DFT results

PBEsol gives TaRuPt4 (space group F-43m) a ρ of 18.59 g cm⁻³, an average nearest-neighbor distance ⟨dNN⟩ of 2.702 Å, a cell length a of 7.240 Å and a mean Pt-site bond distance (CN = 6) of 2.560 Å. SevenNet-0+D3(BJ) (machine-learned potential) predicts that BaSeSO6 (space group R3) has a B0 of 11 GPa. r2SCAN gives ZrAl2Si (space group I4/mmm) (remark: without LO-TO splitting) a maximum zone-center phonon frequency (no LO-TO splitting) of 339 cm⁻¹. PBEsol gives rutile IrO2 (-3% uniaxial deformation along [001]) a (ρλ)_c of 17.15 10⁻¹⁶ Ω m², a strain energy per atom of 14.85 meV atom⁻¹ and a uniaxial stress (tension positive) of -14.50 GPa.